{"compound": "hydroxylated β-Ga2O3(010) surface with 5.8 terminal and 5.8 bridging OH groups per nm²", "system": "surface Ga atom (bonded to 5 O, and to C of the adsorbate; 1.6 Å below the adsorbate-free surface's top heavy atom) beside the adsorbed product of the step O-GaMe2* → O-Ga(CH2)* + CH4 (earlier: GaMe3 binds at O-H and loses Me as CH4), coverage 0.73 per nm²", "method": "r2SCAN ΔSCF on r2SCAN+rVV10 geometries", "remark": "its lab check passed, but had no case like this; its calibration, in a metal, may not carry over; the product may have lower forms", "Ga 2p3/2 core-level binding energy (CLBE, from the surface's pre-adsorption vacuum level, aligned to one measured peak) [eV]": 1122.17}
{"compound": "bare GaN(10-10) surface", "system": "surface Ga atom (bonded to 3 N, and to C of the adsorbate; 0.1 Å above the adsorbate-free surface's top heavy atom) beside intact adsorbed Pt(MeCp)Me3, coverage 1.01 per nm²", "method": "PBEsol ΔSCF on r2SCAN+rVV10 geometries", "remark": "its lab check passed, but had no case like this; partly dissociated, with a bond stretched by over 18%; its calibration, in a metal, may not carry over; at best metastable, as a reacted form is lower", "Ga 2p3/2 core-level binding energy (CLBE, from the surface's pre-adsorption vacuum level, aligned to one measured peak) [eV]": 1121.31}
{"compound": "bare GaAs(110)", "system": "surface Ga atom (bonded to 3 As, and to N of the adsorbate; 0.2 Å below the adsorbate-free surface's top heavy atom) beside intact adsorbed SiMe3(NHSiMe3), coverage 0.74 per nm²", "method": "r2SCAN ΔSCF on r2SCAN+rVV10 geometries", "remark": "its lab check passed, but had no case like this; its calibration, in a metal, may not carry over", "Ga 2p3/2 core-level binding energy (CLBE, from the surface's pre-adsorption vacuum level, aligned to one measured peak) [eV]": 1122.01}
{"compound": "amorphous InGaZnO4 with 6.9 OH per nm²", "system": "surface Ga atom (bonded to 4 O, and to O of the adsorbate; 1.1 Å below the adsorbate-free surface's top heavy atom) beside the adsorbed product of the step O-TiCl3* + H2O → O-TiCl2(OH)* + HCl (earlier: TiCl4 binds at O-H and loses Cl as HCl), coverage 0.86 per nm²", "method": "PBEsol ΔSCF on r2SCAN+rVV10 geometries", "remark": "its lab check passed, but had no case like this; one small patch, and a learned potential made the glass; the surface is metastable, as it has a lower form; its calibration, in a metal, may not carry over; the product may have lower forms", "Ga 2p3/2 core-level binding energy (CLBE, from the surface's pre-adsorption vacuum level, aligned to one measured peak) [eV]": 1121.89}
{"compound": "hydroxylated rutile SnO2(110) (OH_t 4.7 nm⁻², OH_br 4.7 nm⁻²)", "system": "Ga atom (in C4H10Ga; bonded to 2 C, and to 2 O of the surface) of the adsorbed product of the step O-H* + GaEt3 → O-GaEt2* + C2H6, coverage 0.78 per nm²", "method": "PBEsol ΔSCF on r2SCAN+rVV10 geometries", "remark": "its lab check passed, but had no case like this; its calibration, in a metal, may not carry over; the product may have lower forms", "Ga 2p3/2 core-level binding energy (CLBE, from the surface's pre-adsorption vacuum level, aligned to one measured peak) [eV]": 1121.86}
{"compound": "bare Co(0001) surface", "system": "Ga atom (in C2H6Ga; bonded to 2 C, and to 3 Co of the surface) of the adsorbed product of the step GaMe3 → GaMe2* + Me*, coverage 1.19 per nm²", "method": "PBEsol ΔSCF on r2SCAN+rVV10 geometries", "remark": "its lab check passed, but had no case like this; its calibration, in a metal, may not carry over; the product may have lower forms", "Ga 2p3/2 core-level binding energy relative to EF (calibrated against one experimental peak) [eV]": 1116.09}
{"compound": "bare monoclinic ZrO2(-111)", "system": "Ga atom (bonded to 3 C, and to O of the surface) of intact adsorbed GaEt3, coverage 0.75 per nm²", "method": "r2SCAN ΔSCF on r2SCAN+rVV10 geometries", "remark": "its lab check passed, but had no case like this; its calibration, in a metal, may not carry over", "Ga 2p3/2 core-level binding energy (CLBE, from the surface's pre-adsorption vacuum level, aligned to one measured peak) [eV]": 1120.91}
{"compound": "bare Ta(110) surface", "system": "Ga atom (in C2H6Ga; bonded to 2 C, and to 4 Ta of the surface) of the adsorbed product of the step GaMe3 → GaMe2* + Me*, coverage 0.81 per nm²", "method": "PBEsol ΔSCF on r2SCAN+rVV10 geometries", "remark": "its lab check passed, but had no case like this; its calibration, in a metal, may not carry over; the product may have lower forms", "Ga 2p3/2 core-level binding energy relative to EF (calibrated against one experimental peak) [eV]": 1116.15}
{"compound": "bare AlN(10-10)", "system": "Ga atom (bonded to 3 C, and to N of the surface) of intact adsorbed GaEt3, coverage 1.08 per nm²", "method": "HSE06 ΔSCF on r2SCAN+rVV10 geometries", "remark": "its lab check passed, but had no case like this; its calibration, in a metal, may not carry over; at best metastable, as a reacted form is lower", "Ga 2p3/2 core-level binding energy (CLBE, from the surface's pre-adsorption vacuum level, aligned to one measured peak) [eV]": 1121.79}
{"compound": "4H-SiC slab with a bare (11-20) face", "system": "Ga atom (in C2H6Ga; bonded to 2 C, and to C of the surface) of reacted GaMe3 (split into C2H6Ga (on C) and CH3 (on Si)), coverage 0.93 per nm²", "method": "r2SCAN ΔSCF on r2SCAN+rVV10 geometries", "remark": "its lab check passed, but had no case like this; its calibration, in a metal, may not carry over; other products may be lower", "Ga 2p3/2 core-level binding energy (CLBE, from the surface's pre-adsorption vacuum level, aligned to one measured peak) [eV]": 1122.66}